Computed values

r2SCAN gives CuZnGe (F-43m) a D_calc of 7.18 g/cm3, an energy above the lowest-energy combination of other phases of 99 meV/atom, an atomisation energy per atom of 3.06 eV atom⁻¹ and a total density of states (TDOS) at E_F of 0.28 per eV per atom.
r2SCAN gives KO₂Sm (R-3m, No. 166) a ΔH_f of -2.92 eV atom⁻¹.
r2SCAN+rVV10 gives CsPbBr3 (P63/mmc) a magnetization M of 0.00 μ_B/atom.
HSE06 predicts that LiAl(CN2)2 (C2/m) has a theoretical direct band gap of 4.95 eV.